Simulation summary

Crystal; Symmetry; Case; Theory; Remark; Result
the gas-phase reaction SbCl2 → SbCl + Cl; -; -; ωB97M-V//PBE0-D3(BJ); -; "bond dissociation enthalpy (BDE) at 298 K 316.4 kJ mol⁻¹; Gibbs free energy of reaction at 298 K and 1 bar 285 kJ mol⁻¹; Gibbs free energy of reaction at 500 K and 1 bar 263 kJ mol⁻¹; Gibbs free energy of reaction at 700 K and 1 bar 240 kJ mol⁻¹"
α-quartz SiO2; P3221; Sn on Si's site next to a vacancy of O, charge +1, spin 1/2, about C1 symmetry, nucleus: Si with 4 O at 1.60 to 1.62 Å, 3.29 Å from the atom with the most spin; DFT-HSE06; this charge is never the stable one; "N↑ − N↓ in the atom's Voronoi cell 0.005 electrons; spin-up minus spin-down s occupation in the atom's PAW sphere 0.002 electrons; integrated p spin density inside the atomic PAW sphere 0.004 electrons; d-projected spin magnetization within the atom's PAW sphere 0.002 electrons"
NH2N* → NH2* + N* on Rh(111); -; -; harmonic transition-state theory on RPBE//rev-vdW-DF2; -; "log10 k_fwd (s⁻¹) at 200 °C 4.0; log10 k_fwd (s⁻¹) at 300 °C 5.5; log10 k_fwd (s⁻¹) at 400 °C 6.6; log10 of the reverse reaction rate per site in s⁻¹ at unit coverages and 300 °C -1.9"
gaseous Zr(NEt2)4; -; name: tetrakis(diethylamido)zirconium; ωB97X-D3(BJ); -; zero-point energy 15.163 eV